Simulation summary

Crystal; Space group; System; Functional; Remark; Electron effective mass [m_0]
Hf₂S₆Ti; C2/m; two-dimensional crystal, 1-layer slab; rSCAN; -; 0.55
Cs3OI; P63/mmc; -; DFT (PBE); -; 0.34
O₆SnSr₂Ti; P4/mmm; -; DFT (PBEsol); doubtful; 1.79
InTe; P63/mmc; sheet, 1 layer; r2SCAN+rVV10; doubtful; 0.34
ordered In₀.₅Al₀.₅ScO₃; Cm; -; LAK; -; 0.43
Ba4ZrSnHf2O12; I4/mmm; -; DFT (PBE); doubtful; 0.53
ordered Ga₀.₅In₀.₅ScO₃; R3; -; optB88-vdW; -; 0.43
ordered Al₀.₅In₀.₅GaZnO₄; Pm; -; DFT-LDA; -; 0.24
ordered Cd₀.₂₅Zn₀.₇₅S₀.₇₅Se₀.₂₅; R3m; -; r2SCAN+rVV10; -; 0.17
Mg4Cd3O7; C2/m; -; DFT (PBEsol); -; 0.22
Janus SSeSn; P3m1; two-dimensional crystal, 3L; PBE+D3(BJ); -; 0.36
InLa₂O₆Sc; R3; -; DFT (PBEsol); -; 0.67
platinum disulfide; P3̄m1; two-dimensional crystal, 2L; PBE+D3(BJ); -; 0.37
Al2PAs; R3m; -; PBE+D3; -; 0.33
ordered Sn₀.₅Ge₀.₅Se₀.₇₅S₁.₂₅; -; two-dimensional crystal; PW91; -; 0.38
orthorhombic germanium monosulfide; -; two-dimensional crystal, 4L; DFT-LDA; doubtful; 1.79
ordered MgI₀.₇₅Br₁.₂₅; Cm; -; PBE+D3(BJ); -; 0.28
AlN₃ScY; P2/m; -; DFT (PBEsol); doubtful; 0.27
AlInO₃; Cm; -; PW91; -; 0.24
LaNbO₈Si₂; I4̄m2; -; DFT (PBEsol); doubtful; 3.46
BiSb3Se4Te2; Pm; sheet, 1 layer; SCAN; -; 0.11
CdO₇Si₂Sn; C2; -; r2SCAN meta-GGA; -; 0.38
La3YAl4O12; Im-3m; -; r2SCAN+D3(BJ)-ATM; -; 0.54
Br₂Cl₃Cs₃IRb₃; Cmm2; -; DFT (PBEsol); -; 0.32